Calculated properties

Task: estimate the r2SCAN+rVV10 result for the reaction SnCl4(g) + H* → SnCl3* + HCl(g) (exchange with a surface group; the two bonds swap partners) at a surface Ge atom on (110) face of germanium capped with hydrogen atoms (1.36 nm² cell).
Answer: transition-state interatomic distance of the Sn–Ge bond made in the reaction 2.83 angstrom, transition-state interatomic distance of the Cl–H bond made in the reaction 1.78 angstrom, TS bond length of the Sn–Cl bond that is cleaved 2.62 angstrom, TS bond length of the Ge–H bond that is cleaved 1.76 angstrom and lower bound on the magnitude of the imaginary frequency at the transition state 704 cm⁻¹